Computed values

Within r2SCAN, Ti3Rh4In in No. 51 is found to have a lightness in the CIE L*a*b* color space of 75, a colour parameter a* of 0.00, a CIE b* of -4 and a C* (CIELAB color) of 4. Zn3Al in No. 47 was studied in r2SCAN, where its lightness in the CIE L*a*b* color space equals 91, its colour parameter a* equals 7, its CIE b* equals -1 and its C* (CIELAB color) equals 7. Ta2FePd in No. 123 was studied in r2SCAN, where its lightness in the CIE L*a*b* color space equals 79, its colour parameter a* equals 3, its CIE b* equals 2 and its C* (CIELAB color) equals 4. Within r2SCAN, RhPtGe2 in No. 11 is found to have a lightness in the CIE L*a*b* color space of 77, a colour parameter a* of -1, a CIE b* of 0.00 and a C* (CIELAB color) of 1. Within r2SCAN, BaLa3Au4 in No. 6 is found to have a lightness in the CIE L*a*b* color space of 79, a colour parameter a* of -3, a CIE b* of 21 and a C* (CIELAB color) of 21. Sc5RuCu4 in No. 123 was studied in r2SCAN, where its lightness in the CIE L*a*b* color space equals 71, its colour parameter a* equals -2, its CIE b* equals 8 and its C* (CIELAB color) equals 8. Within r2SCAN, YAu4Zn6 in No. 187 is found to have a lightness in the CIE L*a*b* color space of 88, a colour parameter a* of -1, a CIE b* of 3 and a C* (CIELAB color) of 3. Within r2SCAN, Sc6Ge2P3Se in C2/m is found to have a lightness in the CIE L*a*b* color space of 69, a colour parameter a* of 2, a CIE b* of -2 and a C* (CIELAB color) of 3. Within r2SCAN, Nd3Ga in Pm-3m is found to have a lightness in the CIE L*a*b* color space of 85, a colour parameter a* of -5, a CIE b* of 7 and a C* (CIELAB color) of 9. Sc3Au2Al3 in No. 189 was studied in r2SCAN, where its lightness in the CIE L*a*b* color space equals 80, its colour parameter a* equals 0.00, its CIE b* equals 3 and its C* (CIELAB color) equals 3. Pd5AgP in P4/mmm was studied in r2SCAN, where its lightness in the CIE L*a*b* color space equals 79, its colour parameter a* equals 1, its CIE b* equals 3 and its C* (CIELAB color) equals 3. SrAg3Au in No. 63 was studied in r2SCAN, where its lightness in the CIE L*a*b* color space equals 86, its colour parameter a* equals -4, its CIE b* equals 8 and its C* (CIELAB color) equals 9.